First-principles data

* NaScO2 (space group R-3m), Cd-for-Na substitution (Cd_Na), (0001)-oriented, in-plane biaxial strain of +4.5%, 1 of 7 sites doped: PBE (remark: doubtful) net spin moment of the cell 0.479 μB, largest spin moment on one atom 0.142 μB
* ordered Cd0.5Mg0.5Cl2 (space group I-4), In-for-Cd substitution (In_Cd), 1/5 substitution: PBE net spin moment of the cell 0.999 μB, largest spin moment on one atom 0.346 μB
* CsCl-type KCl, Se-for-Cl substitution (Se_Cl), 1/16 substitution: LDA net spin moment of the cell 1 μB
* LaNbO4 (space group I41/a), neutral Nb interstitial, 24-atom cell: PBEsol net spin moment of the cell 1 μB, largest spin moment on one atom 0.358 μB